First-principles data

crystal & system & method & remark & result \\
\hline
TiN (100), bare & (cyclopentadienyl)tris(dimethylamido)zirconium adsorbed on a full inhibitor layer of aniline (bound by aniline → C6H6N* + ½ H2; 4.5 per nm²), 1.78 nm² cell & transition-state theory on optB88-vdW//r²SCAN+rVV10 & not checked against measurements; its electronic state is in doubt; with estimated vibrations & log10 of the molecular desorption rate constant in s⁻¹ at 150 °C 10.9; log10 of the molecular desorption rate constant in s⁻¹ at 250 °C 12.4 \\
amorphous HfO$_{2}$ film surface with an areal OH density of 6.7/nm² & reaction O-H* + ZnEt2 → O-ZnEt* + C2H6 (ZnEt2 = diethylzinc), 1.19 nm² cell & r²SCAN+rVV10 & not checked against measurements; one patch of a glass that a learned potential made & adsorbed-product state energy with respect to the isolated reactants -2.24 eV; reaction energy including product desorption, relative to the separated reactants -1.92 eV; energy of the separated products relative to the separated reactants, with surface annealing -2.03 eV; byproduct desorption energy, E$_{des}$ 0.31 eV \\
clean Cu(111) surface & reaction [C6H6N]* + TiBr4 → Br* + [C6H6N]TiBr3 at a full inhibitor layer of aniline (bound by aniline → C6H6N* + ½ H2; 5.4 per nm²), 1.48 nm² cell, gas at 10 Pa & transition-state theory on rev-vdW-DF2//r²SCAN+rVV10 & not checked against measurements; a lower path may exist; from a constrained structure, not a true saddle; with estimated vibrations & log10 of the surface reaction rate constant relative to the adsorbed state, k in s⁻¹, T = 400 °C -32.7 \\
(0001) face of ruthenium with atomic oxygen adsorbed in one of every four hcp hollows (2×2 periodicity) & reaction Ru(EtCp)2 → C14H17Ru* + H* (by C-H scission, with the H going to the surface's O; Ru(EtCp)2 = bis(ethylcyclopentadienyl)ruthenium) at a full inhibitor layer of aniline (bound by aniline → C6H6N* + ½ H2; 4.0 per nm²), less one molecule per cell,, 1.76 nm² cell, gas at 10 Pa & transition-state theory on rev-vdW-DF2//r²SCAN+rVV10 & not checked against measurements; an unconfirmed saddle; with estimated vibrations & log10 of the surface reaction rate constant relative to the adsorbed state, k in s⁻¹, T = 250 °C 4.0 \\
NH$_{2}$/NH-terminated amorphous Si$_{3}$N$_{4}$ (4.3 NH$_{2}$/nm², 4.3 NH/nm²) & reaction N-H* + Hf(NMe2)4 → N-Hf(NMe2)3* + HNMe2 (Hf(NMe2)4 = tetrakis(dimethylamido)hafnium) at a full inhibitor layer of 1,2-ethanedithiol (bound by ethanedithiol + NH2* → C2H5S2* + NH3; 3.4 per nm²), less one molecule per cell,, 1.16 nm² cell & r²SCAN+rVV10 & not checked against measurements; its edge-sharing tetrahedra may be unusually reactive; one patch of a glass that a learned potential made; the reference layer relaxed to a lower form; the slab has a lower form & energy of the transition state with respect to the separated reactants 1.07 eV; transition-state energy relative to the adsorbed state 2.04 eV; ΔE$_{TS}$, inhibited minus uninhibited surface, each at its best site 1.98 eV; adsorbed-product state energy with respect to the isolated reactants -0.25 eV; reaction energy including product desorption, relative to the separated reactants 0.14 eV \\
methylated amorphous SiO2 (a model of SiOCH), with 2.8 Si-CH3 and 1.4 OH per nm², carrying the product of O-H* + Mo(PhEt)2 → O-Mo(PhEt)(PhEt·H)* & reaction Mo(PhEt)(PhEt·H)* + H2 → Mo(PhEt·H)(H2)* + PhEt (with the co-reactant's H-H bond parted), 1.45 nm² cell & rev-vdW-DF2//r²SCAN+rVV10 & not checked against measurements; a lower path may exist; an approximate top, which may be no true saddle; its electronic state is in doubt; one patch of a glass that a learned potential made; the precursor's own reaction is doubtful; the slab may have a lower form & transition-state energy relative to the adsorbed state 1.29 eV; energy of the transition state with respect to the separated reactants 1.21 eV \\
clean W(110) surface & reaction [C4H9S]* + WOCl4 → Cl* + [C4H9S]WOCl3 at a full inhibitor layer of butanethiol (bound by BuSH → C4H9S* + ½ H2; 6.1 per nm²), less one molecule per cell,, 1.48 nm² cell, gas at 10 Pa & transition-state theory on r²SCAN+rVV10 & not checked against measurements; from a constrained structure, not a true saddle; the adsorbed precursor is ionized, so this holds only at about one per cell; the reference layer relaxed to a lower form; the top may be a constrained point on the way into the layer; with estimated vibrations & common logarithm of the net per-site reaction rate in s⁻¹ at 250 °C, competition from other reactions ignored -7.8; common logarithm of the net per-site reaction rate in s⁻¹ at 400 °C, competition from other reactions ignored -2.6; common logarithm of the net per-site reaction rate in s⁻¹ at 550 °C, competition from other reactions ignored -1.0 \\
amorphous MoO$_{3}$, OH coverage 4.1 nm⁻² (native MoOx model) & reaction O-H* + Mo(MeCp)(CO)2(NO) → O-Mo(CO)2(NO)* + MeCpH (Mo(MeCp)(CO)2(NO) = dicarbonyl(methylcyclopentadienyl)(nitrosyl)molybdenum), 1.46 nm² cell, gas at 10 Pa & transition-state theory on r²SCAN+rVV10 & this method missed its lab check on sticking probabilities; a higher saddle may lie on the way; a lower path may exist; a spin crossing wasn't calculated; one patch of a glass that a learned potential made; with estimated vibrations & log10 A (s⁻¹), reaction from the adsorbed state, 250 °C 12.0; log10 of the surface reaction rate constant relative to the adsorbed state, k in s⁻¹, T = 250 °C 0.6 \\
clean NiSi(010) (Pnma setting, b the shortest axis) & reaction HfCp(NMe2)3 → Hf(C5H5)(NMe2)2* + NMe2* (with further changes of bonds; HfCp(NMe2)3 = (cyclopentadienyl)tris(dimethylamido)hafnium), 1.13 nm² cell, gas at 10 Pa & transition-state theory on r²SCAN+rVV10 & this method missed its lab check on sticking probabilities; crowded by its periodic images; other bonds change too; the product can fall back, so it assumes a further step that takes 1 s; the slab has a lower form & common logarithm of the net per-site reaction rate in s⁻¹ at 150 °C, competition from other reactions ignored -2.2; common logarithm of the net per-site reaction rate in s⁻¹ at 250 °C, competition from other reactions ignored -2.2; common logarithm of the net per-site reaction rate in s⁻¹ at 350 °C, competition from other reactions ignored -2.7; common logarithm of the net per-site reaction rate in s⁻¹ at 450 °C, competition from other reactions ignored -4.9 \\
Si(100) (2×1) reconstructed surface with every dimer atom capped by one Cl & reaction RuCp2 → Ru(C5H5)* + C5H5* (opening one of the surface's Si-Si bonds; RuCp2 = bis(cyclopentadienyl)ruthenium), 1.18 nm² cell, gas at 10 Pa & transition-state theory on r²SCAN+rVV10 & this method missed its lab check on sticking probabilities; the product can fall back, so it assumes a further step that takes 1 s; with estimated vibrations & common logarithm of the net per-site reaction rate in s⁻¹ at 150 °C, competition from other reactions ignored -49.6; common logarithm of the net per-site reaction rate in s⁻¹ at 250 °C, competition from other reactions ignored -42.7; common logarithm of the net per-site reaction rate in s⁻¹ at 350 °C, competition from other reactions ignored -37.9; common logarithm of the net per-site reaction rate in s⁻¹ at 450 °C, competition from other reactions ignored -34.5 \\
hydroxylated wurtzite ZnO(0001), with 5.6 bridging OH per nm² & reaction O-[C3H9Si]* + Hf(NMe2)4 → O-Hf(NMe2)3* + [C3H9Si]NMe2 (Hf(NMe2)4 = tetrakis(dimethylamido)hafnium) at a full inhibitor layer of (dimethylamino)trimethylsilane (bound by SiMe3(NMe2) + H* → SiC3H9* + C2H7N; 2.8 per nm²), less one molecule per cell,, 1.44 nm² cell, gas at 10 Pa & transition-state theory on r²SCAN+rVV10 & not checked against measurements; an unconfirmed saddle; the polar slab has an unscreened field; with estimated vibrations & common logarithm of the net per-site reaction rate in s⁻¹ at 150 °C, competition from other reactions ignored -4.9; common logarithm of the net per-site reaction rate in s⁻¹ at 250 °C, competition from other reactions ignored -3.6; common logarithm of the net per-site reaction rate in s⁻¹ at 350 °C, competition from other reactions ignored -4.2 \\
clean Mo(110) surface & reaction Mo(cht)(CO)3 → Mo(cht)(CO)2* + CO* (Mo(cht)(CO)3 = tricarbonyl(cycloheptatriene)molybdenum) at a full inhibitor layer of bis(dimethylamino)dimethylsilane (bound by SiMe2(NMe2)2 → SiC6H17N2* + ½ H2; 2.0 per nm²), 1.54 nm² cell, gas at 10 Pa & transition-state theory on optB88-vdW//r²SCAN+rVV10 & not checked against measurements; from a constrained structure, not a true saddle; the inhibitors move aside, over an unknown barrier; the rate leaves out the wait in a deeper state, so may be far too fast; the top may be a constrained point on the way into the layer; with estimated vibrations & log10 of the surface reaction rate constant relative to the adsorbed state, k in s⁻¹, T = 250 °C 1.3 \\